At the DFT (LDA) level, Ga4BiSb3 (space group No. 215) shows a volume of 28.4 Å³ per atom.
According to WC, HfAu2 (space group No. 139) has a volume of 18.0 Å³ per atom.
At the DFT-HSE06 level, Pd2AuIn (space group No. 123) shows a volume of 16.6 Å³ per atom.
At the N12 level, W2SiGe (space group No. 10) shows a volume of 14.9 Å³ per atom.
At the DFT (LDA) level, In2Ga2As3Sb (space group No. 156) (+1.6% uniaxial strain along [1-100]) shows a volume of 26.5 Å³ per atom.
According to SevenNet-l3i5 (machine-learned potential), Ba2SrPbPt2O6 (space group Cm) (+1.6% biaxial strain in the (010) plane) has a volume of 17.8 Å³ per atom.
At the DFT-HSE06 level, Ta3AlC (space group No. 63) shows a volume of 14.7 Å³ per atom.
According to PET-OMAD-S (machine-learned potential), TiAuGa (space group No. 216) has a volume of 18.2 Å³ per atom.